Calculated properties

We ran DFT-HSE06 on an extra H2O (molecular or dissociated to form two hydroxyls) in amorphous InGaZnO<sub>4</sub> (remark: a learned potential made the glass; not checked against measurements, and a related check on crystals missed) and found that its standard deviation over sites beside voids of the energy as two hydroxyls less that as the whole molecule is 0.17 eV.

When one added water molecule (whole or as two hydroxyls) in amorphous In-Ga-Zn oxide (In:Ga:Zn = 2:1:2) is calculated with HISS (remark: a learned potential made the glass; not checked against measurements, and a related check on crystals missed), the standard deviation over sites beside voids of the energy as two hydroxyls less that as the whole molecule is 0.39 eV.

When a single H2O inserted into amorphous In-Ga-Zn oxide (3:1:2 cation ratio) as an intact molecule or an OH pair is calculated with HSE06 (relaxed in HSE06) (remark: a learned potential made the glass; not checked against measurements, and a related check on crystals missed), the standard deviation over sites beside voids of the energy as two hydroxyls less that as the whole molecule is 0.45 eV.